Computed values

When Pb on In's site in bixbyite In2O3 (Ia-3) (C2-symmetric In site, charge +1) is calculated with DFT-r2SCAN, the Pb–O distance to the 2 nearest O neighbors is 2.14 Å, the stretching force constant between lead and each of its 2 nearest oxygen atoms is 8.1 eV/Å², the distance from Pb to each of its 3rd to 4th closest O neighbors is 2.21 Å, the Pb–O stretching force constant for the 3rd to 4th nearest O atoms is 5.3 eV/Å², the Pb–O distance (5th to 6th nearest O atoms) is 2.23 Å and the Pb–O stretching force constant for the 5th to 6th nearest O atoms is 4.8 eV/Å².